Within r2SCAN, Sr2Cu2SbAs (space group No. 187) is found to have a total solar absorptance of an opaque surface of 59 %, a luminous transmittance T_lum for a 10 nm thin film of 20 %, a hyperbolic bandwidth of 0.00 eV and an avg. Im ε_inter for λ from 800 to 2500 nm of 1.1.
Within r2SCAN, HfCuSn (space group P63mc) is found to have a number of electrons in occupied 5d states per Hf atom of 3.3, an occupied Hf 5d band centre relative to E_F of -2.74 eV, a number of electrons in occupied 3d states per Cu atom of 9.7, an occupied Cu 3d band centre relative to E_F of -4.02 eV, a number of electrons in occupied 5s states per Sn atom of 1.3 and an occupied Sn 5s band centre relative to E_F of -8.86 eV.